Compound, Symmetry, System, Functional, Remark, Result
β-Ga2O3:Ti (C2/m) with [Ti] = 3.2×10²¹ cm⁻³ (8.33% of the Ga sites), -, "ordered array of neutral impurities, 6 nearest-neighbor O, pure host's r2SCAN lattice, spin-orbit coupling neglected", LAK on r²SCAN geometries, not checked against measurements, mean energy of the second-lowest majority-spin Ti d level in the conduction band (above the valence band edge) 4.85 eV; bottom of the second-lowest majority-spin Ti d level in the conduction band (above the valence band edge) 4.57 eV; top of the second-lowest majority-spin Ti d level in the conduction band (above the valence band edge) 5.16 eV; filling of the second-lowest majority-spin Ti d level in the conduction band 0.0 %; share on Ti of the second-lowest majority-spin Ti d level in the conduction band 83 %
amorphous Ga-Zn oxide (Ga:Zn = 1:2), -, "O atom (bonded to 4 Zn; 2.70 Å from the defect) at an O vacancy holding two H (charge +2; as one H on metal and a hydroxyl; the missing O was bonded to 1 Ga and 3 Zn; nearest metals Ga at 1.9 Å, Zn at 1.9 Å, Zn at 2.1 Å, Zn at 2.8 Å and Zn at 3.3 Å)", LAK on r²SCAN geometries, such values missed their lab check; a learned potential made the glass, oxygen-17 quadrupolar coupling C_Q 3.35 MHz
monoclinic HfO2, P21/c, "interstitial Ru, net spin 2 μB at charge +2 and 1 μB at charge +1", DD-r²SCAN, the spin is unsure; the host also self-traps holes; such values missed their lab check, free-to-bound emission linewidth at 0 K (hole capture in charge state +1) 0.52 eV
gas-phase reaction e + Mg(NH2) → Mg⁺ + NH2 + 2e, -, -, ωB97M-V//ωB97X-D3(BJ), not checked against measurements, thermochemical threshold E_th(0 K) 9.42 eV